Calculated properties

- iridium monosilicide (IrSi) [#62], one H atom captured by the Si monovacancy: RPBE on rescaled r²SCAN geometries (remark: not checked against measurements) log10 of the vacancy-to-host-atom ratio at which half of the hydrogen is trapped at 100 °C -13.6, log10 of the vacancy-to-host-atom ratio at which half of the hydrogen is trapped at 400 °C -7.4, log10 of the vacancy-to-host-atom ratio at which half of the hydrogen is trapped at 800 °C -4.5
- Co at the Σ5 (310)[001] symmetric tilt grain boundary in fcc Cu, substituting for Cu, 4.95 solute atoms per nm²: r²SCAN + Landauer transport (remark: this method missed its lab check on pure metals' clean boundaries; the functionals differ widely on the added resistance; what a magnetic solute adds depends strongly on the functional) RA_doped − RA_clean 0.029 fΩ m², RA 0.182 fΩ m², mean electron reflection probability 17.2 %, area-normalized Landauer conductance 0.9468 ×10¹⁵ S/m²